{"formula": "the reaction Ni(CH2CHCH2)(Cp)* → Ni(cyclo[CCHCHCHCH])(CH2CHCH2)* + H* on Ni-terminated δ-Ni2Si(100) (axes b < a < c) precovered with 3.8 Cl per nm²", "case": "1.05 nm² cell", "xc": "rev-vdW-DF2", "remark": "this method missed its lab check on clean surfaces' barriers; the layer rearranges into a higher form than its reference, and a lower one may exist; it binds differently on the clean surface", "energy of the transition state less that on the clean surface, both relative to the gas [eV]": 0.80}
{"formula": "aqueous-phase reaction in which ClO⁻ oxidizes the Ge-Ge bond of the germanium model cluster Ge(OH)3-GeH3", "case": "3 extra explicit waters, c(etchant) = 1 mol/L, oxidation in one step", "xc": "ωB97M-V/C-PCM//B3LYP-D4", "remark": "this method missed its lab check; the change with temperature is unreliable; only the oxidant's O transfer was searched, and its Cl transfer may be much faster; ωB97M-V's barriers for Ge and SiGe are far above those from measured etch rates", "log10 of the Eyring rate per bond in s⁻¹ (80 °C, 1 mol/L of etchant)": 0.9}
{"formula": "product complex of the gas-phase protolysis Ru(CH3)Cp(CO)2 + HI → Ru(CH3)I(CO)2 + CpH", "case": "S = 0", "xc": "PBE0-D3(BJ)//ωB97X-D3(BJ)", "remark": "not checked against measurements", "enthalpy at 298 K relative to the separated reactants [kJ/mol]": 2.1}
{"formula": "gaseous TaEtCl3", "case": "name: trichloro(ethyl)tantalum", "xc": "G0W0@ωB97X-D3(BJ)//ωB97X-D3(BJ)", "remark": "not checked against measurements", "binding energy of occupied level 13 (counted from the highest, with levels of like energy grouped) [eV]": 15.7, "binding energy of occupied level 14 (counted from the highest, with levels of like energy grouped) [eV]": 20.4, "binding energy of occupied level 15 (counted from the highest, with levels of like energy grouped) [eV]": 24.2, "binding energy of occupied level 16 (counted from the highest, with levels of like energy grouped) [eV]": 24.8, "binding energy of occupied level 17 (counted from the highest, with levels of like energy grouped) [eV]": 25.1}
{"formula": "the transition state of the gas-phase reaction Mo(cyclo[CH2CHCHCHCHCHCH])(CO)2 + Si(OH)3(Si(OH)3) → Mo(cyclo[CH2CHCHCHCHCHCH])(Si(OH)3)2(CO)2", "case": "singlet path; second reactant: a molecular model of an oxygen vacancy, which is an Si-Si bond; surface modeled: silica", "xc": "ωB97X-D3(BJ)", "remark": "another of the model's groups binds in the highest saddle, which may lie too low", "Si-Si distance (breaking bond) [Å]": 2.39, "Si-Si Mayer bond order (breaking bond)": 0.69, "Mo-Si distance (shorter forming bond) [Å]": 2.90, "Mo-Si Mayer bond order (shorter forming bond)": 0.34, "Mo-Si distance (longer forming bond) [Å]": 2.97, "Mo-Si Mayer bond order (longer forming bond)": 0.21}
{"formula": "Br/Ge(100) at a coverage of 1.6 nm⁻² (substrate initially bare with p(2×2) buckled dimers)", "case": "recoil ejection of GeBr from the surface, T = 0 K, supercell area 1.28 nm², outward normal recoil of the whole GeBr species, with its Ge atom 2.18 Å deeper than the topmost atom and 3 Ge–Ge bonds to the surface", "xc": "r2SCAN molecular dynamics", "remark": "not checked against measurements", "outward kinetic energy left to the GeBr once it has escaped (estimated after a recoil of 6.775 eV) [eV]": 0.02}
{"formula": "diniobium nitride", "sg": "P-31m, no. 162", "case": "Cl bound to the Nb vacancy, Cl adjacent to 5 Nb and 4 N", "xc": "RPBE on rescaled r2SCAN geometries", "remark": "not checked against measurements; the lowest interstitial has a host atom off its site, which may take a high barrier to reach; in the undisturbed crystal it would dissolve less, bind to vacancies more strongly and perhaps move faster", "binding energy of interstitial Cl to the vacancy (positive if they attract, without zero-point energy) [eV]": 3.61, "binding energy of interstitial Cl to the vacancy (positive if they attract, with zero-point energy from r2SCAN) [eV]": 3.63}
{"formula": "amorphous oxide of In and Zn in the atomic ratio 1:5", "case": "O atom (bonded to 4 Zn; 3.21 Å from the defect) at interstitial H (charge +1; as a hydroxyl; nearest metals Zn at 2.4 Å, Zn at 2.5 Å, Zn at 2.5 Å, Zn at 2.6 Å and Zn at 2.6 Å)", "xc": "r2SCAN", "remark": "not checked against measurements; a learned potential made the glass; includes a lasting rearrangement of the glass; without the cell's charged background, about 0.2 eV higher per unit of positive charge; with the core hole its sign may differ", "initial-state O 1s binding-energy shift (relative to its element's mean in the defect-free film) [eV]": 0.41, "initial-state O 1s binding-energy shift (relative to the same atom without the defect) [eV]": 0.21}
{"formula": "beta-silicon nitride", "sg": "P6_3/m, no. 176", "case": "vanadium atom occupying a Si lattice site, charge -2, spin 3/2, about Cs symmetry, nucleus: N with 2 Si at 1.63 to 1.65 Å and 1 V at 1.98 Å, 1.98 Å from the atom with the most spin, mean of 2 alike", "xc": "r2SCAN on HSE06 geometries", "remark": "in a test radical the isotropic part was over 25% off the all-electron value", "isotropic ¹⁴N hyperfine coupling a [MHz]": -2.12, "axial ¹⁴N hyperfine coupling b (A∥ = a + 2b) [MHz]": 0.33}
{"formula": "bare Cu(100)", "case": "surface Cu atom (bonded to 8 Cu, and to F of the adsorbate; 0.1 Å above the adsorbate-free surface's top heavy atom; one of 4 alike) beside reacted NF3 (split into FN (on Cu) and 2 × F (on Cu)), coverage 0.99 per nm²", "xc": "PBEsol ΔSCF on r2SCAN+rVV10 geometries", "remark": "its lab check passed, but had no case like this; other products may be lower", "core-level Cu 2p3/2 binding energy (from the Fermi level, calibrated to one measured line) [eV]": 932.17, "core-level Cu 2p3/2 binding-energy shift (relative to the substrate's own line) [eV]": -0.64}
{"formula": "a-InGaZnO (In:Ga:Zn = 5:1:6)", "case": "Zn atom (bonded to 4 O at 1.92 to 2.15 Å), melt-quench model no. 7, without defects", "xc": "r2SCAN", "remark": "such values missed their lab check; a learned potential made the glass", "quadrupole coupling C_Q of ⁶⁷Zn [MHz]": -23.1, "field-gradient asymmetry η": 0.74}
{"formula": "clean GaAs(001)-β2(2×4)", "case": "reaction H2O(g) → OH* + H* (dissociative adsorption; OH goes to the Ga atom and H to the As atom) at a threefold atom at the trench's edge and the dimer atom that it bears (bare Ga and bare As), 2.55 nm² cell", "xc": "r2SCAN+rVV10", "zero-point correction to the activation barrier (from the adsorbed state) [eV]": -0.17, "zero-point correction to the transition-state energy (relative to the separated reactants) [eV]": -0.08, "zero-point correction to the adsorption energy before reaction [eV]": 0.09, "zero-point correction to the reaction energy (from the separated reactants to the product) [eV]": -0.02}